At the B3LYP-D4/C-PCM level, the second intermediate in the aqueous cleavage of the Ge-Ge bond of GeH2-Ge on an edge of a ten-atom cage cut from germanium and capped with H, as on a (100) face (a cluster model of germanium) by F⁻ (3 further explicit waters, etchant at 1 mol/L, direct path with no adduct; at this point: with the bond broken and a new group on the center) shows a germanium–germanium separation along the bond to the leaving group of 4.219 Å. At the r2SCAN ΔSCF level, an O atom (neighbours Ga at 1.81 Å (which has 4 O), Ga at 1.86 Å (4 O), Ga at 1.93 Å (5 O)) in amorphous In-Ga oxide (In:Ga = 1:5) (defect-free, quenched sample 5) (remark: not checked against measurements; a learned potential made the glass) shows a ΔE_B(O 1s) with respect to the pristine-film O average of 0.03 eV.